With r²SCAN+rVV10, we obtain for C8H4F3N (P21/c) an electron effective mass of 20.00 m0.